BiIBr₄ [C2/c] was studied in r2SCAN+rVV10, where its nearest neighbours (I–Br) equals 2.72 Å and its nearest neighbours (Bi–Br) equals 2.82 Å. LaRhZnSi₂ [I4̄m2] was studied in r²SCAN, where its interband ε2 (3 eV) equals 12 and its interband ε2 (5 eV) equals 9.7. Within r²SCAN, HfRh₂P₂ [P3̄m1] is found to have a states at the Fermi level of 0.40 per eV per atom. Ba₈Pd₅Pt [I4̄] was studied in r²SCAN, where its mean Bader basin volume (Ba) equals 29.6 Å³, its mean Bader basin volume (Pd) equals 38.5 Å³ and its mean Bader basin volume (Pt) equals 39.7 Å³. Within r²SCAN, RbBeCrS₃ [Cmcm] is found to have a mean Bader charge (Rb) of 0.83 e, a mean Bader charge (Be) of 1.68 e, a mean Bader charge (Cr) of 1.43 e and a mean Bader charge (S) of -1.31 e. Within HSE06, ZnAu₂F₈ [P2₁/c] is found to have a computed least direct gap of 4.01 eV, a computed band gap with spin-orbit coupling of 3.86 eV and a computed least direct gap with spin-orbit coupling of 3.92 eV. YPd₃Al₂ [P6₃/mmc] was studied in r²SCAN, where its plasma frequency equals 5.09 eV, its rms Fermi velocity equals 6.82 ×10⁵ m/s, its resistivity times mean free path equals 13.6 ×10⁻¹⁶ Ω m², its lowest plasma frequency equals 4.11 eV, its highest plasma frequency equals 5.52 eV and its resistivity times mean free path along best axis equals 12.0 ×10⁻¹⁶ Ω m². NbRhP [P6̄2m] was studied in r²SCAN, where its plasma frequency equals 2.27 eV, its rms Fermi velocity equals 2.53 ×10⁵ m/s, its resistivity times mean free path equals 26.5 ×10⁻¹⁶ Ω m², its lowest plasma frequency equals 2.15 eV, its highest plasma frequency equals 2.50 eV and its resistivity times mean free path along best axis equals 23.7 ×10⁻¹⁶ Ω m². Within r2SCAN+rVV10, Bi2SnSe4 [R-3m] is found to have a volume of 28.4 Å³/atom. Ba₃Zn₂In₂Sn₄ [P3̄m1] was studied in r²SCAN, where its field gradient Vzz (Zn) equals 9.28 ×10²¹ V/m², its field gradient's asymmetry (Zn) equals 0.00, its quadrupole coupling size (Zn) equals 27.4 MHz, its highest NQR line (Zn) equals 8.21 MHz, its field gradient Vzz (In) equals 4.56 ×10²¹ V/m² and its field gradient's asymmetry (In) equals 0.00. Within r2SCAN+rVV10, Rb2Ge3P3 [C2/m] is found to have a distance to the next valence band of 0.05 eV. La₂Pt₈B [Amm2] was studied in r²SCAN, where its interband ε2 (0.5 eV) equals 77, its interband ε2 (0.75 eV) equals 45, its interband ε2 (1 eV) equals 39, its interband ε2 (1.25 eV) equals 31, its interband ε2 (1.5 eV) equals 32 and its interband ε2 (2 eV) equals 27. Within r2SCAN+U, CoPtSbO₆ [P3̄1c] is found to have a net moment of 0.44 μB/atom. TiMn₅Rh₆ [Cmmm] was studied in r²SCAN, where its net moment equals 1.83 μB/atom. Within r2SCAN+U, CuV₆O₁₅ [P1] is found to have an elastic constant (C24) of -1.6 GPa, an elastic constant (C25) of 3.6 GPa, an elastic constant (C26) of -6.8 GPa, an elastic constant (C34) of -7.5 GPa, an elastic constant (C35) of 2.3 GPa and an elastic constant (C36) of 0.5 GPa. Recoil-free γ-ray resonance absorption by ruthenium-99 in Nb₃Ru [Cmcm] was studied in r²SCAN, where its isomer shift against Ru metal (Ru) equals 0.06 mm/s, its quadrupole coupling (Ru) equals -0.33 mm/s, its field gradient Vzz (Ru) equals -4.21 ×10²¹ V/m² and its field gradient's asymmetry (Ru) equals 0.02.